Simulation summary

Formula, Symmetry, System, Functional, Average outward relaxation of the first-neighbor shell around the defect [Å], Maximum change in position of a host atom [Å]
Ba2LaTaO6, "R-3, No. 148", "V_O[0] defect, periodic cell with 30 atoms", r2SCAN meta-GGA, 0.008, 0.150
ordered Sn0.5Si0.5O2, "Cmmm, No. 65", "V_O[0] defect (4-fold site), periodic cell with 24 atoms", DFT (PBEsol), -0.217, 0.830
Hf3ZrO8, I-42m, "neutral Zr-on-Hf antisite (site 2 of 2), 24-atom cell", DFT (PBEsol), 0.017, 0.018
TiGeO4, P-421m, "neutral Ge vacancy, 24-atom cell", r2SCAN meta-GGA, 0.168, 0.567